Relaxed structures from a DFT study of TiCl4 adsorbed on Si-terminated C54-TiSi2(111) precovered with 17.6 H per nm²

They can include metastable forms and reference structures, such as a clean host or a free molecule. Learned potentials proposed many of the starting structures, and made any amorphous part.

A slab (Cl4H24Si48Ti25), relaxed in rev-vdW-DF2 with the first 30 atoms held:
101
Lattice="11.8869 0 0 -3.2621 11.4608 0 0 0 25" pbc="T T F"
Si 0.07 2.651 6
Si 6.014 2.651 6
Si 2.945 6.471 6
Si 8.889 6.471 6
Si -0.123 10.292 6
Si 5.82 10.292 6
Si 3.042 1.896 6.934
Si 8.986 1.896 6.934
Si -0.026 5.716 6.934
Si 5.917 5.716 6.934
Si 2.849 9.536 6.934
Si 8.792 9.536 6.934
Ti 5.072 0.384 7.256
Ti 11.016 0.384 7.256
Ti 2.004 4.204 7.256
Ti 7.947 4.204 7.256
Ti -1.065 8.024 7.256
Ti 4.879 8.024 7.256
Ti -0.968 3.448 8.19
Ti 4.975 3.448 8.19
Ti 1.907 7.269 8.19
Ti 7.85 7.269 8.19
Ti -1.162 11.089 8.19
Ti 4.782 11.089 8.19
Si 1.062 1.936 8.512
Si 7.005 1.936 8.512
Si 3.937 5.757 8.512
Si 9.88 5.757 8.512
Si 0.868 9.577 8.512
Si 6.812 9.577 8.512
Si 4.021 1.213 9.422
Si 9.945 1.196 9.397
Si 0.94 5.028 9.409
Si 6.867 4.999 9.402
Si -2.11 8.832 9.425
Si 3.815 8.841 9.395
Si 2.897 3.456 9.71
Si 8.838 3.464 9.716
Si -0.139 7.258 9.707
Si 5.77 7.269 9.711
Si 2.69 11.084 9.683
Si 8.676 11.102 9.719
Si 0.008 2.646 10.643
Si 2.873 6.541 10.706
Si 8.854 6.505 10.693
Si -0.217 10.3 10.662
Si 5.803 10.352 10.663
Si 5.891 2.684 10.771
Ti 7.885 1.096 10.911
Ti 4.828 4.964 10.921
Ti 7.713 8.736 10.937
Ti 1.803 8.818 10.941
Ti -1.053 4.936 10.982
Ti 2.067 1.176 11.053
Ti 1.791 4.242 11.92
Ti -1.148 8.036 11.923
Si 3.714 10.299 11.934
Ti 4.917 0.335 11.952
Ti 11.019 0.392 12.028
Si 9.753 2.546 11.989
Si 6.723 6.385 12.004
Ti 4.865 7.979 12.027
Si -2.34 10.206 12.035
Ti 7.938 4.16 12.055
Si 0.844 6.621 12.085
Si 3.91 2.836 12.275
H -0.056 4.518 12.448
H 3.137 0.762 12.496
Si 7.022 1.739 13.161
Si 3.947 5.585 13.2
Si 10.012 5.785 13.219
Si 6.85 9.548 13.186
Si 1.163 1.908 13.271
H 9.087 3.273 13.294
H 6.011 7.097 13.298
Si 0.965 9.347 13.252
H -3.015 10.971 13.309
H -0.453 1.652 13.448
H 9.704 7.337 13.431
H 5.267 9.233 13.441
H 6.604 11.109 13.431
H 6.808 3.293 13.489
H 2.394 5.264 13.483
H 8.412 5.421 13.462
H 3.754 7.165 13.451
H -0.606 9.096 13.496
H 5.619 1.165 13.601
H 1.019 3.456 13.555
H 0.898 10.913 13.556
H 4.11 2.759 13.771
H 7.78 1.329 14.404
H 4.519 5.184 14.526
H 7.414 9.121 14.511
H 1.657 1.458 14.614
H -1.34 5.372 14.558
H 1.537 8.889 14.556
Cl 3.912 10.503 15.789
Cl 9.802 1.666 16.15
Cl 6.209 2.555 16.531
Ti 7.759 0.994 16.653
Cl 7.885 0.555 18.793

A slab (Cl4H24Si48Ti25), relaxed in rev-vdW-DF2 with the first 30 atoms held:
101
Lattice="11.8869 0 0 -3.2621 11.4608 0 0 0 25" pbc="T T F"
Si 0.07 2.651 6
Si 6.014 2.651 6
Si 2.945 6.471 6
Si 8.889 6.471 6
Si -0.123 10.292 6
Si 5.82 10.292 6
Si 3.042 1.896 6.934
Si 8.986 1.896 6.934
Si -0.026 5.716 6.934
Si 5.917 5.716 6.934
Si 2.849 9.536 6.934
Si 8.792 9.536 6.934
Ti 5.072 0.384 7.256
Ti 11.016 0.384 7.256
Ti 2.004 4.204 7.256
Ti 7.947 4.204 7.256
Ti -1.065 8.024 7.256
Ti 4.879 8.024 7.256
Ti -0.968 3.448 8.19
Ti 4.975 3.448 8.19
Ti 1.907 7.269 8.19
Ti 7.85 7.269 8.19
Ti -1.162 11.089 8.19
Ti 4.782 11.089 8.19
Si 1.062 1.936 8.512
Si 7.005 1.936 8.512
Si 3.937 5.757 8.512
Si 9.88 5.757 8.512
Si 0.868 9.577 8.512
Si 6.812 9.577 8.512
Si 4.05 1.172 9.42
Si 9.949 1.231 9.407
Si 0.98 5.028 9.407
Si 6.832 5.019 9.443
Si 3.821 8.837 9.417
Si -2.108 8.856 9.409
Si 2.929 3.423 9.686
Si 8.835 3.486 9.727
Si -0.162 7.265 9.67
Si 5.775 7.293 9.736
Si 2.744 11.112 9.72
Si 8.662 11.084 9.665
Si 8.796 6.504 10.648
Si 5.727 10.364 10.623
Si -0.139 2.627 10.677
Si -0.26 10.294 10.727
Si 5.902 2.683 10.838
Si 2.805 6.44 10.788
Ti 1.999 1.172 10.899
Ti -1.025 5.008 10.953
Ti 1.83 8.781 10.998
Ti 7.801 8.852 11.01
Ti 7.976 1.22 11.052
Ti 4.814 4.97 11.09
Ti 10.882 0.413 11.828
Ti 1.73 4.05 11.846
Ti 4.875 0.238 11.941
Ti -1.223 8.013 11.863
Ti 7.815 4.319 11.99
Si 6.769 6.57 11.993
Si 3.709 10.373 12.043
Ti 4.868 8.158 12.12
Si 3.847 2.615 12.22
Si 0.797 6.518 12.234
Si 9.839 2.845 12.283
H 2.974 8.231 12.348
Si -2.202 10.458 12.258
H 9.254 1.173 12.426
H 0.096 4.761 12.411
H 9.013 8.681 12.435
Si 1.14 1.672 13.175
Si 10.021 5.7 13.194
Si 0.922 9.354 13.25
H 5.328 9.687 13.191
Si 6.967 9.701 13.216
Si 7.02 0.914 13.348
Si 3.472 5.374 13.27
H 0.84 3.221 13.384
H 8.493 5.466 13.382
H -2.036 7.259 13.448
H 6.792 11.256 13.427
H 11.535 1.219 13.455
H -0.544 8.832 13.512
H 0.603 10.904 13.468
H 5.486 0.971 13.631
H 2.188 4.473 13.553
H 4.084 2.623 13.711
H 0.783 6.533 13.743
H 10.078 2.87 13.77
H 2.825 6.586 13.823
H -2.06 10.426 13.759
Cl 6.993 3.631 14.252
Ti 6.049 5.852 14.272
H 1.723 1.329 14.511
H -1.302 5.266 14.51
Cl 4.76 7.835 14.648
H 1.527 8.972 14.567
H 7.407 9.333 14.594
H 7.545 0.66 14.728
Cl 4.171 4.737 15.385
Cl 7.637 6.639 15.656

A slab (Cl4H24Si48Ti25), relaxed in rev-vdW-DF2 with the first 30 atoms held:
101
Lattice="11.8869 0 0 -3.2621 11.4608 0 0 0 25" pbc="T T F"
Si 0.07 2.651 6
Si 6.014 2.651 6
Si 2.945 6.471 6
Si 8.889 6.471 6
Si -0.123 10.292 6
Si 5.82 10.292 6
Si 3.042 1.896 6.934
Si 8.986 1.896 6.934
Si -0.026 5.716 6.934
Si 5.917 5.716 6.934
Si 2.849 9.536 6.934
Si 8.792 9.536 6.934
Ti 5.072 0.384 7.256
Ti 11.016 0.384 7.256
Ti 2.004 4.204 7.256
Ti 7.947 4.204 7.256
Ti -1.065 8.024 7.256
Ti 4.879 8.024 7.256
Ti -0.968 3.448 8.19
Ti 4.975 3.448 8.19
Ti 1.907 7.269 8.19
Ti 7.85 7.269 8.19
Ti -1.162 11.089 8.19
Ti 4.782 11.089 8.19
Si 1.062 1.936 8.512
Si 7.005 1.936 8.512
Si 3.937 5.757 8.512
Si 9.88 5.757 8.512
Si 0.868 9.577 8.512
Si 6.812 9.577 8.512
Si 4.03 1.179 9.425
Si 9.94 1.218 9.414
Si 0.971 5.033 9.409
Si -2.092 8.843 9.426
Si 3.832 8.859 9.4
Si 6.82 5.025 9.46
Si 2.918 3.439 9.715
Si 8.811 3.482 9.736
Si -0.146 7.269 9.684
Si 5.788 7.295 9.736
Si 2.72 11.112 9.683
Si 8.664 11.071 9.676
Si 8.842 6.509 10.649
Si 5.722 10.367 10.626
Si -0.147 2.598 10.665
Si 2.893 6.515 10.67
Si -0.253 10.28 10.73
Si 5.839 2.64 10.793
Ti 1.979 1.151 10.917
Ti 7.943 1.216 11.03
Ti -1.024 4.973 10.95
Ti 1.864 8.801 10.988
Ti 7.785 8.845 11.012
Ti 4.825 4.982 11.174
Ti 10.877 0.408 11.841
Ti 4.891 0.248 11.923
Ti 1.691 4.078 11.892
Ti -1.135 7.987 11.937
Ti 7.764 4.303 12.028
Si 0.872 6.544 12.016
Si 6.875 6.629 11.996
Si 3.73 10.398 12.04
Ti 4.878 8.111 12.113
Si 3.785 2.584 12.25
Si 9.818 2.825 12.273
Si -2.212 10.437 12.282
H 9.226 1.178 12.399
H -0.111 4.496 12.442
H 3.005 8.299 12.362
H 9.024 8.593 12.413
H 5.857 4.532 12.621
H 4.676 9.763 13.145
Si 1.126 1.653 13.199
Si 10.11 5.654 13.216
Si 7.129 9.697 13.225
Si 7.005 1.035 13.33
Si 3.285 5.529 13.27
Si 0.964 9.385 13.253
H 0.83 3.194 13.427
H 8.586 5.371 13.421
H 6.678 11.19 13.427
H 11.516 1.202 13.477
H -1.944 7.217 13.502
H 0.615 10.932 13.457
H 5.47 0.996 13.62
H 2.117 4.494 13.611
H -0.477 8.828 13.57
H 4.039 2.676 13.734
H 10.043 2.853 13.762
H -2.006 10.354 13.773
H 2.638 6.723 13.9
Ti 6.044 5.744 14.177
Cl 7.135 3.526 14.439
H 1.71 1.298 14.532
H -1.215 5.213 14.53
H 1.623 9.022 14.549
Cl 4.909 7.861 14.57
H 7.513 9.357 14.629
H 7.552 0.648 14.67
Cl 4.12 4.809 15.316
Cl 7.607 6.555 15.599

A slab (Cl4H24Si48Ti25), relaxed in rev-vdW-DF2 with the first 30 atoms held:
101
Lattice="11.8869 0 0 -3.2621 11.4608 0 0 0 25" pbc="T T F"
Si 0.07 2.651 6
Si 6.014 2.651 6
Si 2.945 6.471 6
Si 8.889 6.471 6
Si -0.123 10.292 6
Si 5.82 10.292 6
Si 3.042 1.896 6.934
Si 8.986 1.896 6.934
Si -0.026 5.716 6.934
Si 5.917 5.716 6.934
Si 2.849 9.536 6.934
Si 8.792 9.536 6.934
Ti 5.072 0.384 7.256
Ti 11.016 0.384 7.256
Ti 2.004 4.204 7.256
Ti 7.947 4.204 7.256
Ti -1.065 8.024 7.256
Ti 4.879 8.024 7.256
Ti -0.968 3.448 8.19
Ti 4.975 3.448 8.19
Ti 1.907 7.269 8.19
Ti 7.85 7.269 8.19
Ti -1.162 11.089 8.19
Ti 4.782 11.089 8.19
Si 1.062 1.936 8.512
Si 7.005 1.936 8.512
Si 3.937 5.757 8.512
Si 9.88 5.757 8.512
Si 0.868 9.577 8.512
Si 6.812 9.577 8.512
Si 4.021 1.213 9.422
Si 9.945 1.196 9.397
Si 0.94 5.028 9.409
Si 6.867 4.999 9.402
Si -2.11 8.832 9.425
Si 3.815 8.841 9.395
Si 2.897 3.456 9.71
Si 8.838 3.464 9.716
Si -0.139 7.258 9.707
Si 5.77 7.269 9.712
Si 2.69 11.083 9.682
Si 8.676 11.102 9.719
Si 0.007 2.646 10.643
Si 2.873 6.541 10.706
Si 8.854 6.505 10.693
Si -0.217 10.3 10.662
Si 5.802 10.352 10.663
Si 5.891 2.684 10.771
Ti 7.885 1.096 10.911
Ti 4.828 4.964 10.921
Ti 7.713 8.736 10.938
Ti 1.802 8.818 10.94
Ti -1.054 4.936 10.982
Ti 2.066 1.176 11.053
Ti 1.79 4.242 11.92
Ti -1.148 8.036 11.923
Si 3.714 10.299 11.934
Ti 4.917 0.335 11.952
Ti 11.019 0.393 12.029
Si 9.752 2.546 11.99
Si 6.723 6.385 12.004
Ti 4.864 7.98 12.027
Si -2.34 10.206 12.035
Ti 7.938 4.16 12.054
Si 0.844 6.621 12.085
Si 3.909 2.836 12.275
H -0.057 4.518 12.449
H 3.137 0.763 12.496
Si 7.02 1.74 13.16
Si 3.947 5.585 13.2
Si 10.012 5.785 13.219
Si 6.85 9.548 13.187
Si 1.163 1.908 13.272
H 9.086 3.273 13.293
H 6.011 7.097 13.299
Si 0.965 9.347 13.252
H -3.015 10.971 13.309
H -0.453 1.652 13.449
H 9.703 7.337 13.43
H 5.267 9.233 13.441
H 6.604 11.109 13.431
H 6.807 3.294 13.487
H 2.394 5.263 13.483
H 8.412 5.421 13.461
H 3.754 7.165 13.451
H -0.606 9.097 13.497
H 5.618 1.165 13.599
H 1.019 3.456 13.555
H 0.898 10.914 13.556
H 4.109 2.759 13.77
H 7.777 1.33 14.404
H 4.519 5.184 14.526
H 7.414 9.121 14.51
H 1.657 1.458 14.614
H -1.34 5.372 14.558
H 1.537 8.89 14.556
Cl 3.917 10.509 15.795
Cl 9.772 1.71 16.167
Cl 6.162 2.551 16.509
Ti 7.733 1.012 16.653
Cl 7.842 0.586 18.796

A slab (Cl4H24Si48Ti25), relaxed in rev-vdW-DF2 with the first 30 atoms held:
101
Lattice="11.8869 0 0 -3.2621 11.4608 0 0 0 25" pbc="T T F"
Si 0.07 2.651 6
Si 6.014 2.651 6
Si 2.945 6.471 6
Si 8.889 6.471 6
Si -0.123 10.292 6
Si 5.82 10.292 6
Si 3.042 1.896 6.934
Si 8.986 1.896 6.934
Si -0.026 5.716 6.934
Si 5.917 5.716 6.934
Si 2.849 9.536 6.934
Si 8.792 9.536 6.934
Ti 5.072 0.384 7.256
Ti 11.016 0.384 7.256
Ti 2.004 4.204 7.256
Ti 7.947 4.204 7.256
Ti -1.065 8.024 7.256
Ti 4.879 8.024 7.256
Ti -0.968 3.448 8.19
Ti 4.975 3.448 8.19
Ti 1.907 7.269 8.19
Ti 7.85 7.269 8.19
Ti -1.162 11.089 8.19
Ti 4.782 11.089 8.19
Si 1.062 1.936 8.512
Si 7.005 1.936 8.512
Si 3.937 5.757 8.512
Si 9.88 5.757 8.512
Si 0.868 9.577 8.512
Si 6.812 9.577 8.512
Si 4.033 1.198 9.431
Si 9.959 1.203 9.425
Si 0.939 5.032 9.393
Si 6.861 5 9.428
Si -2.094 8.832 9.431
Si 3.814 8.829 9.396
Si 2.898 3.444 9.695
Si 8.845 3.454 9.727
Si -0.134 7.256 9.714
Si 5.795 7.287 9.73
Si 2.692 11.068 9.682
Si 8.693 11.084 9.706
Si -0.04 2.625 10.635
Si 2.834 6.54 10.602
Si 5.787 10.334 10.649
Si 8.84 6.482 10.687
Si 5.862 2.691 10.774
Si -0.281 10.281 10.754
Ti 7.875 1.098 10.906
Ti 1.784 8.801 10.915
Ti 2.045 1.182 11.029
Ti -0.993 4.974 11.034
Ti 4.801 4.996 10.983
Ti 7.795 8.786 11.028
Ti 4.932 0.335 11.944
Ti 10.912 0.423 11.873
Ti 1.74 4.159 11.879
Si 3.694 10.295 11.946
Si 9.697 2.558 12.04
Ti 7.888 4.19 12.046
Ti -1.118 7.976 11.956
Ti 4.862 8.02 12.023
Si 6.704 6.428 12.055
Si 1.042 6.601 12.243
Si 3.872 2.808 12.27
Si -2.255 10.396 12.314
H 9.078 8.657 12.436
H 3.21 0.941 12.458
H -0.067 4.409 12.479
Si 6.989 1.766 13.144
Si 3.452 5.894 13.125
Si 1.019 9.333 13.246
Si 6.844 9.667 13.212
Si 1.107 1.782 13.274
H 9.01 3.304 13.307
Si 10.016 5.677 13.273
H 5.919 7.123 13.327
H 3.624 7.461 13.397
H 5.245 9.329 13.402
H 6.578 11.22 13.393
H 11.426 1.503 13.463
H 6.746 3.322 13.464
H 8.401 5.438 13.476
H -1.991 7.235 13.55
H 0.857 10.896 13.536
H 5.593 1.171 13.592
H 1.034 3.348 13.564
H -0.452 8.864 13.582
H 4.031 2.777 13.771
H -2.048 10.382 13.808
H 7.746 1.374 14.394
H 3.808 5.451 14.524
H 1.689 8.913 14.517
H 1.657 1.328 14.592
H -1.374 5.211 14.607
H 7.352 9.255 14.563
Cl 3.993 10.581 15.861
Cl 9.776 1.863 16.104
Cl 6.154 2.611 16.494
Ti 7.769 1.121 16.651
Cl 7.933 0.766 18.803

A slab (Cl4H24Si48Ti25), relaxed in rev-vdW-DF2 with the first 30 atoms held:
101
Lattice="11.8869 0 0 -3.2621 11.4608 0 0 0 25" pbc="T T F"
Si 0.07 2.651 6
Si 6.014 2.651 6
Si 2.945 6.471 6
Si 8.889 6.471 6
Si -0.123 10.292 6
Si 5.82 10.292 6
Si 3.042 1.896 6.934
Si 8.986 1.896 6.934
Si -0.026 5.716 6.934
Si 5.917 5.716 6.934
Si 2.849 9.536 6.934
Si 8.792 9.536 6.934
Ti 5.072 0.384 7.256
Ti 11.016 0.384 7.256
Ti 2.004 4.204 7.256
Ti 7.947 4.204 7.256
Ti -1.065 8.024 7.256
Ti 4.879 8.024 7.256
Ti -0.968 3.448 8.19
Ti 4.975 3.448 8.19
Ti 1.907 7.269 8.19
Ti 7.85 7.269 8.19
Ti -1.162 11.089 8.19
Ti 4.782 11.089 8.19
Si 1.062 1.936 8.512
Si 7.005 1.936 8.512
Si 3.937 5.757 8.512
Si 9.88 5.757 8.512
Si 0.868 9.577 8.512
Si 6.812 9.577 8.512
Si 4.034 1.199 9.432
Si 9.957 1.202 9.427
Si 0.938 5.03 9.393
Si 6.86 4.998 9.428
Si -2.095 8.834 9.43
Si 3.817 8.831 9.397
Si 2.898 3.443 9.696
Si 8.844 3.453 9.728
Si -0.138 7.256 9.712
Si 5.795 7.288 9.729
Si 2.694 11.069 9.681
Si 8.693 11.085 9.706
Si -0.04 2.626 10.637
Si 2.83 6.542 10.588
Si 8.84 6.483 10.687
Si 5.787 10.336 10.651
Si 5.864 2.688 10.782
Si -0.28 10.283 10.753
Ti 7.875 1.101 10.914
Ti 1.784 8.8 10.915
Ti 2.043 1.182 11.026
Ti -0.995 4.975 11.036
Ti 4.8 4.996 10.98
Ti 7.795 8.787 11.03
Ti 4.936 0.336 11.938
Ti 10.914 0.423 11.875
Ti 1.742 4.158 11.883
Si 3.693 10.296 11.943
Si 9.699 2.557 12.041
Ti 7.882 4.181 12.048
Ti -1.121 7.979 11.955
Ti 4.868 8.028 12.02
Si 6.703 6.426 12.053
Si 1.029 6.603 12.235
Si 3.876 2.804 12.275
Si -2.253 10.397 12.312
H 9.076 8.658 12.438
H 3.224 0.966 12.451
H -0.064 4.408 12.48
Si 3.421 5.941 13.056
Si 7.029 1.723 13.209
Si 1.016 9.344 13.243
Si 6.846 9.666 13.214
Si 1.109 1.779 13.274
H 9.016 3.301 13.312
Si 10.01 5.678 13.275
H 5.914 7.122 13.324
H 3.633 7.491 13.39
H 5.242 9.338 13.411
H 6.584 11.22 13.396
H 11.427 1.499 13.469
H 6.758 3.289 13.453
H 8.4 5.438 13.477
H 0.847 10.905 13.527
H 5.59 1.17 13.581
H 1.031 3.345 13.559
H -1.992 7.236 13.55
H -0.451 8.866 13.582
H 4.032 2.782 13.776
H -2.047 10.383 13.807
H 7.724 1.348 14.484
H 3.792 5.504 14.479
H 1.692 8.931 14.512
H 1.663 1.327 14.59
H -1.373 5.212 14.608
H 7.354 9.252 14.565
Cl 6.024 4.766 15.874
Cl 2.341 4.202 16.354
Cl 3.77 7.649 16.367
Ti 4.101 5.494 16.679
Cl 4.401 5.349 18.844

A slab (Cl4H24Si48Ti25), relaxed in rev-vdW-DF2 with the first 30 atoms held:
101
Lattice="11.8869 0 0 -3.2621 11.4608 0 0 0 25" pbc="T T F"
Si 0.07 2.651 6
Si 6.014 2.651 6
Si 2.945 6.471 6
Si 8.889 6.471 6
Si -0.123 10.292 6
Si 5.82 10.292 6
Si 3.042 1.896 6.934
Si 8.986 1.896 6.934
Si -0.026 5.716 6.934
Si 5.917 5.716 6.934
Si 2.848 9.536 6.934
Si 8.792 9.536 6.934
Ti 5.072 0.384 7.256
Ti 11.016 0.384 7.256
Ti 2.004 4.204 7.256
Ti 7.947 4.204 7.256
Ti -1.065 8.024 7.256
Ti 4.878 8.024 7.256
Ti -0.968 3.448 8.19
Ti 4.975 3.448 8.19
Ti 1.907 7.269 8.19
Ti 7.85 7.269 8.19
Ti -1.162 11.089 8.19
Ti 4.782 11.089 8.19
Si 1.062 1.936 8.512
Si 7.005 1.936 8.512
Si 3.937 5.757 8.512
Si 9.88 5.757 8.512
Si 0.868 9.577 8.512
Si 6.812 9.577 8.512
Si 4.034 1.198 9.432
Si 9.957 1.202 9.427
Si 0.938 5.03 9.393
Si 6.86 4.998 9.428
Si -2.095 8.834 9.43
Si 3.817 8.831 9.397
Si 2.898 3.443 9.697
Si 8.844 3.453 9.728
Si -0.138 7.256 9.712
Si 5.795 7.287 9.729
Si 2.694 11.069 9.681
Si 8.693 11.084 9.706
Si -0.04 2.626 10.636
Si 2.829 6.542 10.587
Si 8.84 6.483 10.687
Si 5.787 10.336 10.65
Si 5.864 2.688 10.781
Si -0.28 10.283 10.753
Ti 7.874 1.101 10.914
Ti 1.783 8.8 10.915
Ti 2.042 1.182 11.026
Ti -0.995 4.974 11.036
Ti 4.8 4.996 10.981
Ti 7.795 8.787 11.03
Ti 4.936 0.336 11.938
Ti 10.914 0.423 11.875
Ti 1.741 4.157 11.883
Si 3.693 10.296 11.944
Si 9.699 2.557 12.041
Ti 7.883 4.181 12.049
Ti -1.121 7.978 11.955
Ti 4.869 8.029 12.019
Si 6.703 6.426 12.053
Si 1.029 6.604 12.236
Si 3.875 2.804 12.275
Si -2.252 10.397 12.312
H 9.076 8.658 12.438
H 3.223 0.964 12.451
H -0.065 4.412 12.481
Si 3.42 5.944 13.055
Si 7.029 1.725 13.209
Si 1.017 9.343 13.243
Si 6.846 9.666 13.214
Si 1.108 1.778 13.273
H 9.017 3.301 13.312
Si 10.011 5.678 13.275
H 5.914 7.121 13.325
H 3.632 7.494 13.387
H 5.242 9.338 13.41
H 6.584 11.22 13.396
H 11.426 1.498 13.469
H 6.759 3.292 13.453
H 8.4 5.437 13.478
H 0.849 10.904 13.527
H 5.589 1.173 13.58
H 1.028 3.344 13.557
H -1.992 7.236 13.55
H -0.451 8.866 13.583
H 4.026 2.782 13.776
H -2.046 10.383 13.807
H 7.724 1.35 14.484
H 3.793 5.508 14.478
H 1.694 8.929 14.512
H 1.662 1.327 14.589
H -1.372 5.212 14.608
H 7.354 9.252 14.565
Cl 5.933 4.653 15.926
Cl 2.212 4.307 16.322
Cl 3.836 7.664 16.351
Ti 4.038 5.496 16.681
Cl 4.275 5.348 18.854
